Calculated properties

interstitial oxygen just below the ruthenium (0001) surface, 1.7 O atoms/nm², lowest-energy site within 2.15 Å below the surface
functional: rev-vdW-DF2
remark: this method missed its lab check on pure metals
oxygen absorption energy from H<sub>2</sub>O gas with release of H<sub>2</sub> gas (positive = endothermic): 2.94 eV
energy referenced to oxygen adsorbed on the surface: 3.60 eV